[HSE06] AlAgCsF6 [C2]: frequency of the lowest Γ-point optical mode (negative values denote imaginary frequencies) = -42.01 cm-1
[HSE06] Zn2AgNi2Ca [P-3m1], fixed CaAu2AgZn2 cell: frequency of the lowest Γ-point optical mode (negative values denote imaginary frequencies) = 55.43 cm-1
[PET-OMat-S (machine-learned potential)] InFeMn2 [F-43m], fixed Mn2FeAl cell: frequency of the lowest Γ-point optical mode (negative values denote imaginary frequencies) = 241.5 cm-1
[PBEsol] V3N [P6322]: frequency of the lowest Γ-point optical mode (negative values denote imaginary frequencies) = 108.3 cm-1